First-principles data

compound	case	method	remark	result
gaseous Ru(CO)5	at 10 Pa with 100 Pa N2 as the bath gas	unimolecular rate theory on CCSD(T)//PBE0-D3(BJ)	the same calculation in ωB97M-V missed its lab check on main-group rates	upper bound on the total one-step unimolecular decomposition rate constant, as log10(k/s⁻¹), at 100 °C 0.9; upper bound on the total one-step unimolecular decomposition rate constant, as log10(k/s⁻¹), at 200 °C 3.7; upper bound on the total one-step unimolecular decomposition rate constant, as log10(k/s⁻¹), at 300 °C 5.1; upper bound on the total one-step unimolecular decomposition rate constant, as log10(k/s⁻¹), at 400 °C 5.8; T(k_tot,upper = 0.01 s⁻¹) for one-step unimolecular decomposition 45 °C
gaseous CH3CH(CH3)NCHCHNH	10 Pa in 100 Pa of N2	unimolecular rate theory on PBE0-D3(BJ)	the same calculation in ωB97M-V missed its lab check on main-group rates; faster routes may be missing	upper bound on the total one-step unimolecular decomposition rate constant, as log10(k/s⁻¹), at 100 °C -20.0; upper bound on the total one-step unimolecular decomposition rate constant, as log10(k/s⁻¹), at 200 °C -11.7; upper bound on the total one-step unimolecular decomposition rate constant, as log10(k/s⁻¹), at 300 °C -6.3; upper bound on the total one-step unimolecular decomposition rate constant, as log10(k/s⁻¹), at 400 °C -2.5; T(k_tot,upper = 0.01 s⁻¹) for one-step unimolecular decomposition 415 °C
gaseous MoO2Br	at 10 Pa with 100 Pa N2 as the bath gas	unimolecular rate theory on ωB97M-V//PBE0-D3(BJ)	this method missed its lab check on main-group rates	upper bound on the total one-step unimolecular decomposition rate constant, as log10(k/s⁻¹), at 100 °C -38.1; upper bound on the total one-step unimolecular decomposition rate constant, as log10(k/s⁻¹), at 200 °C -27.5; upper bound on the total one-step unimolecular decomposition rate constant, as log10(k/s⁻¹), at 300 °C -20.6; upper bound on the total one-step unimolecular decomposition rate constant, as log10(k/s⁻¹), at 400 °C -15.8
gaseous Al(C2H5)2(hfac)	10 Pa in 100 Pa of N2, hfac: hexafluoroacetylacetonate	unimolecular rate theory on PBE0-D3(BJ)	the same calculation in ωB97M-V missed its lab check on main-group rates; faster routes may be missing	upper bound on the total one-step unimolecular decomposition rate constant, as log10(k/s⁻¹), at 100 °C -11.1; upper bound on the total one-step unimolecular decomposition rate constant, as log10(k/s⁻¹), at 200 °C -4.5; upper bound on the total one-step unimolecular decomposition rate constant, as log10(k/s⁻¹), at 300 °C -0.2; upper bound on the total one-step unimolecular decomposition rate constant, as log10(k/s⁻¹), at 400 °C 2.9; T(k_tot,upper = 0.01 s⁻¹) for one-step unimolecular decomposition 255 °C
gaseous Al(iPr-amd)I2	10 Pa in 100 Pa of N2, iPr-amd: N,N'-diisopropylacetamidinate	unimolecular rate theory on ωB97M(2)//PBE0-D3(BJ)	the same calculation in ωB97M-V missed its lab check on main-group rates	upper bound on the total one-step unimolecular decomposition rate constant, as log10(k/s⁻¹), at 100 °C -22.9; upper bound on the total one-step unimolecular decomposition rate constant, as log10(k/s⁻¹), at 200 °C -14.1; upper bound on the total one-step unimolecular decomposition rate constant, as log10(k/s⁻¹), at 300 °C -8.0; upper bound on the total one-step unimolecular decomposition rate constant, as log10(k/s⁻¹), at 400 °C -3.7; T(k_tot,upper = 0.01 s⁻¹) for one-step unimolecular decomposition 450 °C
gaseous BH2I	at 10 Pa with 100 Pa N2 as the bath gas	unimolecular rate theory on PBE0-D3(BJ)	the same calculation in ωB97M-V missed its lab check on main-group rates	upper bound on the total one-step unimolecular decomposition rate constant, as log10(k/s⁻¹), at 100 °C -37.8; upper bound on the total one-step unimolecular decomposition rate constant, as log10(k/s⁻¹), at 200 °C -27.4; upper bound on the total one-step unimolecular decomposition rate constant, as log10(k/s⁻¹), at 300 °C -20.6; upper bound on the total one-step unimolecular decomposition rate constant, as log10(k/s⁻¹), at 400 °C -15.9
gaseous TaH3Cp2	at 10 Pa with 100 Pa N2 as the bath gas	unimolecular rate theory on r2SCAN-D4//PBE0-D3(BJ)	the same calculation in ωB97M-V missed its lab check on main-group rates; the fastest channel needs a change of spin, so may be far slower	upper bound on the total one-step unimolecular decomposition rate constant, as log10(k/s⁻¹), at 100 °C 0.1; upper bound on the total one-step unimolecular decomposition rate constant, as log10(k/s⁻¹), at 200 °C 3.8; upper bound on the total one-step unimolecular decomposition rate constant, as log10(k/s⁻¹), at 300 °C 5.7; upper bound on the total one-step unimolecular decomposition rate constant, as log10(k/s⁻¹), at 400 °C 6.4; T(k_tot,upper = 0.01 s⁻¹) for one-step unimolecular decomposition 60 °C
gaseous AlBr3	at 10 Pa with 100 Pa N2 as the bath gas	unimolecular rate theory on r2SCAN-D4//PBE0-D3(BJ)	the same calculation in ωB97M-V missed its lab check on main-group rates	upper bound on the total one-step unimolecular decomposition rate constant, as log10(k/s⁻¹), at 100 °C -41.3; upper bound on the total one-step unimolecular decomposition rate constant, as log10(k/s⁻¹), at 200 °C -29.9; upper bound on the total one-step unimolecular decomposition rate constant, as log10(k/s⁻¹), at 300 °C -22.6; upper bound on the total one-step unimolecular decomposition rate constant, as log10(k/s⁻¹), at 400 °C -17.4